DFT results

[r2SCAN] Sc2Pd3Cu2 [#12]: unscreened Drude plasma energy = 3.96 eV, minimum unscreened plasma energy over polarizations = 3.55 eV, lowest plasmon frequency = 9.83 eV, solar absorptivity of the opaque material = 45 %, fraction of daylight transmitted by a 10-nm-thick film = 29 %, bandwidth of hyperbolic dispersion = 0.00 eV
[r2SCAN+rVV10] C10H16Cl2N4 [#15]: hole effective mass along b = 1.3 m_e, hole mass 5° off the a-axis = 12 m_e, effective mass of holes at 5° to the ab-plane normal = 47 m_e
[r2SCAN] Ta5V5Ga6 [#6]: number of 4p electrons per gallium atom in filled states = 2.5, gallium 4p band centre (filled states only, Fermi level at zero) = -2.98 eV
[r2SCAN] Nb5ZnSn3 [#193]: plasma energy = 2.63 eV, root-mean-square Fermi velocity = 2.77 ×10⁵ m/s, product of electrical resistivity ρ and carrier mean free path λ = 22.8 ×10⁻¹⁶ Ω m², lowest plasma frequency ωp = 2.54 eV, ωp,max = 2.67 eV, ρλ along the most favorable axis = 22.2 ×10⁻¹⁶ Ω m²
[r2SCAN+rVV10] C32H16Cl2GeN8 [#2]: CBM effective mass = 2.60 m_e
[r2SCAN] Y5HfP6 [#12]: number of 4d electrons per yttrium atom in filled states = 2.0, number of 5d electrons per hafnium atom in filled states = 2.8, number of 3p electrons per phosphorus atom in filled states = 4.0, phosphorus 3p band centre (filled states only, Fermi level at zero) = -3.01 eV
[HSE06] SrLaAuSe3 [#11]: calculated Eg^dir = 0.96 eV, calculated Eg (with SOC) = 0.91 eV, calculated minimum vertical band gap in the presence of SOC = 0.91 eV
[r2SCAN] LiSb3O4Br2 [Amm2]: B/G = 1.87, longitudinal sound velocity vL = 4.02 km s⁻¹, shear-wave speed cs = 2.25 km s⁻¹, average speed of sound = 2.50 km s⁻¹, TD = 286 K, κL,min = 0.70 W m-1 K-1
[r2SCAN] Ti5Sn3O [#193]: bulk modulus B0 = 129 GPa
[r2SCAN+rVV10] RbK2VSe4 [#121]: in-plane (ab) hole effective mass = 1.3 m_e, c-axis hole effective mass = 1.2 m_e
[r2SCAN] Ba8MgAu2 [C2/m]: partial DOS of Ba 5d states at EF per eV and Ba atom = 1.08, partial DOS of Au 5d states at EF per eV and Au atom = 0.057
[r2SCAN] Zr6TiAs2 [P-62m]: plasma energy = 1.57 eV, root-mean-square Fermi velocity = 2.04 ×10⁵ m/s, product of electrical resistivity ρ and carrier mean free path λ = 49.9 ×10⁻¹⁶ Ω m², lowest plasma frequency ωp = 1.49 eV, ωp,max = 1.72 eV, ρλ along the most favorable axis = 37.8 ×10⁻¹⁶ Ω m²